Q: What does MACE-MPA-0 (machine-learned potential) give for monoclinic Y6ScGaN8 (space group P2/m, no. 10)?
A: The GH is 84.68 GPa, the modulus of elasticity (Hill average) is 213.9 GPa, the ν_VRH is 0.263, the longitudinal sound velocity vl (polycrystalline) is 6.796 km/s, the transverse wave speed cT in a polycrystalline solid is 3.853 km/s and the Debye temperature from elastic wave velocities is 531.4 K.

Q: What does rSCAN give for SrCa3O4 (space group Pm-3m)?
A: The E_form is -3.10 eV per atom.

Task: estimate the r2SCAN meta-GGA result for orthorhombic BaCu3O4 (space group Cmmm, no. 65) (+1.5% [001] uniaxial strain).
Answer: uniaxial stress σ (positive in tension) 0.970 GPa

Task: estimate the HSE06 hybrid DFT result for orthorhombic Pd3Al5 (space group Pmmm, no. 47).
Answer: electronic DOS in a window of about ±0.2 eV centered on the Fermi energy 0.190 states/eV per atom